| Crystal | Symmetry | System | Functional | Remark | Result |
|---|---|---|---|---|---|
| (110)-oriented In$_2$CoSc$_3$ surface | P4/mmm, tetragonal | 6.7 Å slab | PBEsol | - | net spin moment 0.00 μ_B/atom |
| Al$_5$As$_4$Sb | Imm2, orthorhombic | neutral Sb antisite on the Al site (next to 4 As), 30-atom supercell, elemental reference states | r2SCAN+rVV10 | - | E$_{form}$ 2.89 eV |
| AlCu$_5$Co$_2$ | R-3m, rhombohedral | substitutional Ni impurity at the Co site, 25% Ni doping | BEEF-vdW | - | density of states N(E) averaged over approximately E$_F$ ± 0.4 eV 0.629 states/eV per atom; spin polarization near E$_F$ -33.62 %; total spin magnetic moment of the cell 4.443 Bohr magnetons; largest local spin magnetic moment μ$_{spin}$ 1.591 Bohr magnetons |
| (010)-oriented PdScP surface | Pnma, orthorhombic | 7.6 Å slab | PBEsol | - | surface formation energy 1.90 J m⁻² |
| RhIr$_4$ | C2/m, monoclinic | substitutional Ag impurity at the Rh site, substitution level 1/6 | optPBE-vdW | - | density of states N(E) averaged over approximately E$_F$ ± 0.4 eV 1.032 states/eV per atom |
| HfTi7C4N4 | R3m | - | PET-OMat-S (machine-learned potential) | - | G$_H$ 165.6 GPa; Young's modulus (Voigt–Reuss–Hill average) 407.4 GPa; elastic stiffness c11 469.6 GPa; elastic stiffness c12 141.2 GPa; elastic stiffness c13 146.3 GPa; elastic stiffness c33 458.7 GPa |
| Ta$_4$Hf$_2$SiGe$_3$ | Amm2, orthorhombic | - | PET-MAD-S 1.6 (machine-learned potential) | - | compression modulus 160 GPa |
| (110)-oriented RhIrW$_2$ surface | P4/mmm, tetragonal | 5.8 Å slab | r²SCAN | - | surface formation energy 3.55 J m⁻² |
| (11-20)-oriented Al$_2$B$_2$P$_3$As surface | P3m1, trigonal | 3.5 Å slab | r²SCAN | - | ionisation energy 5.56 eV |
| FeNaK$_2$O$_3$ | Cmme, orthorhombic | - | rMS-RPBEl | - | largest local spin magnetic moment μ$_{spin}$ 3.752 Bohr magnetons |
| La2NBi | - | (100) film, about 7 Å thick, with In for the outermost La | LDA | - | work function φ 3.86 eV |
| Sn$_2$MoNbS$_8$ | Pmm2, orthorhombic | substitutional Ti impurity at the Sn site (site 2 of 2), substitution level 1/4 | SevenNet-0 (machine-learned potential) | doubtful: it includes the strain energy of another functional's geometry | ΔE$_{sub}$ -3.39 eV |
| SnAl$_4$Au$_3$Y$_2$ | C222, orthorhombic | substitutional Zn impurity at the Al site (site 1 of 3), substitution level 1/12 | PBEsol | doubtful: it relaxed to a cell whose proportions differ from the given one's by over 8% | ΔE$_{sub}$ 0.67 eV |
| (100)-oriented YBaNO surface | Pca2$_1$, orthorhombic | 3.6 Å slab | HISS | - | ionisation energy 3.22 eV |
| TaZr$_2$HfSe$_8$ | C2/m, monoclinic | neutral Zr self-interstitial, 24-atom supercell, elemental reference states | optB86b-vdW | doubtful: it includes the strain energy of another functional's geometry | E$_{form}$ -1.73 eV |
| K2TcF6 | P-3 | Ba substituting for K, 1 in 6 | r²SCAN | - | ΔE$_{sub}$ -3.14 eV |